Calculated properties

We ran PBEsol on HSE06 geometries on the complex formed by a gallium vacancy and a boron-for-gallium substitution in zinc-blende GaAs in F-43m (charge 0, spin 3/2, about Cs symmetry, nucleus: As with 3 Ga at 2.46 Å, 3.89 Å from the atom with the most spin, mean of 2 alike) (remark: the ground state is unsure; not a gapped ground state in this method) and found that its ⁷⁵As nuclear quadrupole coupling constant is 17.2 MHz and its ∫(ρ↑ − ρ↓) dV over the atom's Voronoi cell is 0.265 electrons.
When the gas-phase dissociative electron attachment e⁻ + SnCl2(SMe2) → SnCl(SMe2)⁻ (as loosely held pieces) + Cl is calculated with CCSD(T)//ωB97X-D3(BJ) (remark: not checked against measurements), the reaction threshold energy from thermochemistry at 0 K is 3.05 eV.
We ran r2SCAN on HSE06 geometries on the complex formed by lithium at an interstitial site and a cadmium-for-gallium substitution in wurtzite GaN (Q = +1, S = 1/2, point group ~Cs) and found that its total net spin on cadmium atoms is 0.03 electrons, its total net spin on gallium atoms is -0.04 electrons, its total net spin on lithium atoms is 0.00 electrons and its total net spin on nitrogen atoms is 1.01 electrons.
When an O atom (bonded to C, and to 2 Mo of the surface) of intact adsorbed HCHO on pristine molybdenum (110) substrate (0.89 nm⁻² coverage) is calculated with r2SCAN on r2SCAN+rVV10 geometries, the ground-state QTAIM charge of O is -1.11 e, the atoms-in-molecules (AIM) charge on O with the core vacancy present and its charge counted is -0.74 e and the screening electrons gained by the adsorbate with the core hole (Bader count, which overstates charge transfer) is 0.64.
We ran r2SCAN+rVV10 on initially bare Si(111), with adatoms and rest atoms (2×2), after adsorbing 5.2 I per nm² (1.53 nm² cell) (remark: a rebuilt layer, which a real surface needn't reach; this method missed its lab check on level shifts) and found that its surface-modification-induced change in vacuum level relative to the electrostatic potential at the slab center is 0.23 eV.
We ran HSE06 on r2SCAN+rVV10 geometries on strontium-doped Hf0.75Zr0.25O2, monoclinic P21/c polymorph, 3.12% cation-site substitution, 1.56% of O sites vacant as compensation (relaxed lattice parameters and positions (zero stress), one Hf23Zr8SrO63 SQS, no configurational averaging) (remark: not checked against measurements) and found that its energy above the polar orthorhombic phase (Pca2_1) is -53.7 meV per formula unit.
When one He atom in x = 1.75 composition of a-SiOₓ modeled by Si40O70 (most stable site in a single supercell, center 3.08 Å from the nearest unperturbed host atom, shortest guest–host distance d(He–O) = 3.10 Å) is calculated with r2SCAN+rVV10 (remark: not checked against measurements; the glass is a bond-switching model), the insertion energy (from the gas phase, negative when bound) is -0.05 eV and the zero-point correction to the dissolution energy is 0.01 eV.
We ran transition-state theory on r2SCAN+rVV10 on a single Ti adatom at an A step (with a square microfacet) of Al(111) (remark: this method missed its lab check on barriers; the adatom is metastable, as it's lower once it enters or rearranges the surface) and found that its rate constant k(25 °C) per path for terrace hops is 1.5e+10 s⁻¹, its rate constant k(100 °C) per path for terrace hops is 4.4e+10 s⁻¹ and its rate constant k(250 °C) per path for terrace hops is 1.5e+11 s⁻¹.
When the complex formed by a nitrogen-on-oxygen antisite defect and a nitrogen-on-oxygen antisite defect in sinoite (Si2N2O) (charge -1, spin 1/2, about Cs symmetry, nucleus: Si with 1 O at 1.62 Å and 3 N at 1.72 Å, 4.17 Å from the atom with the most spin, mean of 2 alike) is calculated with r2SCAN on HSE06 geometries (remark: this charge is never the stable one), the ∫(ρ↑ − ρ↓) dV over the atom's Voronoi cell is 0.003 electrons.
We ran r2SCAN+rVV10//rev-vdW-DF2 on the reaction Ti(N(CH3)2)2Cl2* + SiCl3* → Ti(N(CH3)2)2Cl* + SiCl4* on Si/Ti-terminated Ti5Si3(0001) (remark: the same calculation in rev-vdW-DF2 missed its lab check; run without spin, with rev-vdW-DF2's change with spin added; the program warned about an electronic state; the barrier may be far too high, as the path may not begin at the reactant's lowest pose; further bonds break past the saddle) and found that its Ea relative to separately adsorbed reactants is 1.97 eV.
We ran HSE06 on r2SCAN geometries on a Ga atom (bonded to 4 O; 3.76 Å from the defect) at an O vacancy holding one H (charge -1; as H on metal; the missing O was bonded to 1 Ga and 3 Zn; nearest metals Zn at 1.5 Å, Ga at 1.7 Å, Zn at 2.0 Å, Zn at 2.3 Å and Ga at 3.5 Å) in amorphous phase of In-Ga-Zn-O with 1:3:6 cation stoichiometry (remark: such values missed their lab check; a learned potential made the glass; metals trap two of the electrons, and in HSE06 such forms are almost never as stable as charge +1) and found that its ⁷¹Ga quadrupole coupling C_Q (eQV_zz/h) is 20.3 MHz.
When phosphorus at an interstitial site in TiSi2 in Cmcm (metastable kick-out configuration, P on an Si site with the Si atom pushed out, 3 Si and 4 Ti neighbours, Si relaxed off-lattice, 0.38 Å from nearest ideal Si site) is calculated with PBEsol on rescaled r2SCAN geometries (remark: not checked against measurements; the lowest interstitial has a host atom off its site, which may take a high barrier to reach), the energy above the r2SCAN most stable configuration, P neighboured by 2 Si and 6 Ti with host Si shifted from its lattice positions, ZPE not included is 0.06 eV.